compound & symmetry & theory & unscreened plasma energy of free electrons [eV] & least unscreened plasma energy over polarisations [eV] & lowest plasmon [eV] & plasmonic quality −ε1/ε2 at 633 nm & sunlight absorbed by an opaque piece [%] & daylight through a 10 nm film [%] \\
\hline
YCuSi & P-6m2 & r²SCAN & 4.34 & 3.59 & 15.01 & 0.87 & 44 & 56 \\